Computed values

Calculations on La$_{3}$NiAlS$_{7}$ (10-10) (space group No. 173) with PET-MAD, on structures that it relaxed and DFT didn't (remark: on (10−10), C next to Ni, H to Ni and S) yield a CH$_{4}$ dissociation barrier starting from the gas-phase molecule, with energies and relaxed structures from a machine-learned interatomic potential of 1.46 eV, a dissociation barrier of adsorbed CH$_{4}$ (MLIP, on MLIP-relaxed structures) of 1.85 eV and a CH$_{4}$ dissociation TS energy from a machine-learning potential on structures it optimized of 1.46 eV.